| Compound | Space group | Case | Method | Work function φ [eV] |
|---|---|---|---|---|
| TiW<sub>3</sub> (0001) | #166 | 5.5 Å thick layer | HSE06 | 3.94 |